compound  symmetry  case  method  remark  E$_b$(solute–vacancy), with E$_b$ > 0 for attraction [eV]
NbN  P-6m2  Ca migration by the vacancy mechanism, on Nb's site, paired with a vacancy of Nb  r2SCAN  not checked against measurements; a structure wasn't relaxed in its final electronic state  0.77
molybdenum mononitride (MoN)  #62  Au diffusion via vacancies, substituting for Mo, with an Mo vacancy partner, cell setting b < c < a  PBEsol on r²SCAN geometries  not checked against measurements; the perfect host can distort, which makes this less sure; a structure wasn't relaxed in its final electronic state  1.03